Crystal  Symmetry  Case  Method  Calculated band gap [eV]
calcium iron oxide (Ca$_{3}$FeO$_{5}$)  P6$_{3}$/mmc, no. 194  -  HSE  1.44
Tc5RuSb  P21/m  no spin  r²SCAN  0.00
manganese ruthenium oxide (MnRu$_{2}$O$_{6}$)  P$\bar{3}$1m, no. 162  -  r2SCAN+U  0.00
calcium iridium oxide (CaIrO$_{4}$)  C2/c, no. 15  -  HSE  1.25